Calculated properties

Ba2CuS3 (P-6) | SevenNet-0 (machine-learned potential) | lowest optical phonon frequency at Γ (imaginary shown as negative) 46.73 cm-1